Simulation summary

According to SCAN+rVV10, HfNbSnS6 (space group #163) (remark: doubtful: it includes the strain energy of another functional's geometry) has a formation enthalpy of -1.1 eV per atom.

At the LDA level, Lu3O4Br (space group #123) shows a theoretical direct gap Eg,dir of 1.456 eV.